Relaxed structures from a DFT study of these cases:
- perovskite BaZrO3 with 6 Sn for Zr in 8 formula units; one quasi-random cell, stress-free
- perovskite BaSnO3; stress-free

They can include metastable forms, forms that only their symmetry keeps from distorting, and reference structures, such as a clean host or a free molecule. Many lattices were held, and may come from another functional. Learned potentials proposed many of the starting structures, and made any amorphous part.

A crystal, started in the perovskite structure (Ba4Sn3ZrO12), relaxed in PBEsol with the lattice free:
{"group": "P4/mmm", "cell": {"a": 8.26, "c": 4.15}, "sites": [["Ba", "4k", 0.2479, 0.2479, 0.5], ["O", "1b", 0, 0, 0.5], ["O", "1d", 0.5, 0.5, 0.5], ["O", "2e", 0, 0.5, 0.5], ["O", "4l", 0, 0.2491, 0], ["O", "4n", 0.248, 0.5, 0], ["Sn", "1a", 0, 0, 0], ["Sn", "2f", 0, 0.5, 0], ["Zr", "1c", 0.5, 0.5, 0]]}

A crystal, started in the perovskite structure (Ba4Sn3ZrO12), relaxed in r2SCAN+rVV10 with the lattice free:
{"group": "P4/mmm", "cell": {"a": 8.268, "c": 4.151}, "sites": [["Ba", "4k", 0.2478, 0.2478, 0.5], ["O", "1b", 0, 0, 0.5], ["O", "1d", 0.5, 0.5, 0.5], ["O", "2e", 0, 0.5, 0.5], ["O", "4l", 0, 0.249, 0], ["O", "4n", 0.2473, 0.5, 0], ["Sn", "1a", 0, 0, 0], ["Sn", "2f", 0, 0.5, 0], ["Zr", "1c", 0.5, 0.5, 0]]}

A crystal, started in the perovskite structure (Ba4Sn3ZrO12), relaxed in LDA with the lattice free:
{"group": "P4/mmm", "cell": {"a": 8.19, "c": 4.114}, "sites": [["Ba", "4k", 0.248, 0.248, 0.5], ["O", "1b", 0, 0, 0.5], ["O", "1d", 0.5, 0.5, 0.5], ["O", "2e", 0, 0.5, 0.5], ["O", "4l", 0, 0.2491, 0], ["O", "4n", 0.2478, 0.5, 0], ["Sn", "1a", 0, 0, 0], ["Sn", "2f", 0, 0.5, 0], ["Zr", "1c", 0.5, 0.5, 0]]}
